When a chlorine-for-oxygen substitution in antiperovskite Ca₃SnO [Pm-3m] (sublattice concentration 1/7) is calculated with DFT (r2SCAN), the lattice constant a is 4.877 angstrom, the ⟨d⟩ from the doped site to its 6 NNs is 2.662 angstrom and the change in average atomic volume is 3.796 %. When Ag₂GeSSe₂ [Cmc2₁] is calculated with DFT (LDA) (remark: doubtful: it includes the strain energy of another functional's geometry), the enthalpy of formation is -0.1 eV per atom. When Zn₄SnGeO₈ [C2/m] is calculated with DFT (r2SCAN), the lattice constant a is 10.48 angstrom, the cell parameter along the b axis is 5.923 angstrom and the lattice constant c is 6.067 angstrom. When a (010)-oriented surface of Cu₅P₂ (copper phosphide) [Ibam] (slab thickness = 11.1 Å) is calculated with DFT (r2SCAN), the vacuum work function is 4.6 eV. We ran hybrid DFT (HSE06) on AuGaTe₂ (gold gallium telluride) [I-42d] and found that its mean atomic volume is 30 A^3/atom. When a neutral Zn vacancy in Sc2ZnAl3 [Pmm2] (36-atom cell, from the pure elements) is calculated with TM (remark: doubtful: it includes the strain energy of another functional's geometry), the defect formation energy is 1.8 eV. When the (11-20) surface of Fe3Ni5 [R3m] (3.7 Å film) is calculated with DFT (r2SCAN), the electronic density of states near the Fermi level (within about 0.2 eV) is 0.743 states/eV per atom, the degree of spin polarisation around E_F is -68.11 % and the largest local spin magnetic moment μ_spin is 3.217 Bohr magnetons. We ran HISS on the (010) surface of Ba4Sr2Ca3 [C2/m] (9.3 Å film) and found that its theoretical bandgap energy is 0.0 eV. When a neutral Sn vacancy (next to 2 Ge and 2 Sn) in Si2GeSn [Pmm2] (32-atom cell) is calculated with vdW-DF3-opt2, the electronic density of states near the Fermi level (within about 0.4 eV) is 0.191 states/eV per atom. When a platinum-for-palladium substitution in TiPdTe₄ (titanium palladium telluride) [P-3m1] (sublattice concentration 1/4) is calculated with HSEsol, the electronic density of states near the Fermi level (within about 0.4 eV) is 0.400 states/eV per atom. We ran hybrid DFT (HSE06) on Sc5Sb4Te [I4/m] (remark: doubtful: it includes the strain energy of another functional's geometry) and found that its enthalpy of formation is -1.2 eV per atom. We ran DFT (r2SCAN) on a (010)-oriented surface of LiMgCl₂Br [P2₁/m] (slab thickness = 11.3 Å) and found that its surface energy is 0.3 J m⁻².